DFT results

HSE06 gives a slab cut parallel to the (0001) plane of Te (tellurium) (thickness of about 8 Å, with substitution of the outermost Te by Se) (remark: doubtful: this k-mesh is coarse for a metal) an electron work function of 5.47 eV.
PBEsol predicts that hexagonal KNbS<sub>2</sub> (P6<sub>3</sub>/mmc) has a heat of formation of -1.28 eV/atom.
PBEsol predicts that the (100) tetragonal CaLi<sub>2</sub> surface (I4/mmm) (13.3 Å slab) has a surface energy per unit area of 0.54 J m⁻².
PET-OMat-S (machine-learned potential) predicts that orthorhombic ordered Ta<sub>0.5</sub>Nb<sub>0.5</sub>N (Amm2) has a heat of formation of -1.18 eV/atom.
PBEsol gives orthorhombic Fe<sub>4</sub>CoPt<sub>2</sub>Ni (Amm2) a heat of formation of -0.08 eV/atom.
r2SCAN+rVV10 gives the (100) surface of Pb2SnSe3 (I4/mmm) (8.6 Å film) an E<sub>vac</sub> − E<sub>VBM</sub> of 4.74 eV.
PBE0@PBE gives the (010) surface of HfSnS4 (Pc) (6.3 Å film) an E<sub>vac</sub> − E<sub>VBM</sub> of 7.13 eV.
GLLB-SC predicts that the (0001) corundum-type gallium oxide surface (4.5 Å slab) has a computed minimum direct band gap of 5.205 eV. In the lab, bulk Ga2O3 (α (corundum), R-3c) shows a smallest direct gap of 5.3 eV.
PBE predicts that a two-dimensional crystal of SnGeCr<sub>2</sub>Te<sub>6</sub> has a net magnetization of 0.60 μB/atom.
TPSS gives cubic Sr<sub>8</sub>GaHg<sub>7</sub> (Fd-3m) (pair in the far arrangement) a near-Fermi-level density of states (DOS, window half-width ≈ 0.4 eV) of 0.657 states/eV per atom.
PBE gives the (110) orthorhombic TiSnS<sub>4</sub> surface (Imma) (10.2 Å slab) an average nearest-neighbor distance of 2.396 Å, a film thickness t from the outermost nuclear positions of 8.438 Å and a shortest interatomic distance of 2.290 Å.
PBE+D3(BJ) predicts that a neutral carbon-on-boron antisite defect (C<sub>B</sub>) in orthorhombic BC<sub>2</sub>As (Pmm2) (+1% biaxial strain in the (100) plane, 32-atom supercell) has a near-Fermi-level density of states (DOS, window half-width ≈ 0.4 eV) of 0.080 states/eV per atom.